Q: What does r²SCAN give for a defect pair of substitutional tellurium on the arsenic site and substitutional silicon on the arsenic site (Te_As–Si_As) in gallium arsenide (charge 0, Cs symmetry, atom: the defect's Si, with 4 Ga as neighbours)?
A: The Einstein frequency along the stiffest axis (all other atoms fixed) is 367 1/cm, the Einstein wavenumber along the intermediate principal axis (all other atoms fixed) is 360 1/cm and the Einstein-oscillator wavenumber ν̃_E for one atom vibrating along its axis of smallest force constant in an otherwise rigid lattice is 348 1/cm.

Task: estimate the r²SCAN result for S on C's site next to Ti on Si's site in 4H-SiC (P63mc) (4H polytype, charge +1, Cs but nearly C3v symmetry, atom: the defect's S, with 3 Si and 1 Ti as neighbours).
Answer: Einstein frequency along the stiffest axis (all other atoms fixed) 407 1/cm, Einstein wavenumber along the intermediate principal axis (all other atoms fixed) 400 1/cm and Einstein-oscillator wavenumber ν̃_E for one atom vibrating along its axis of smallest force constant in an otherwise rigid lattice 386 1/cm